With r²SCAN, we obtain for the Au(Si)–H(i) center in c-elemental silicon (charge +1, C1 symmetry, atom: the defect's H, with 1 Si and 1 Au as neighbours) a harmonic zero-point energy with H less that with D of 55 meV.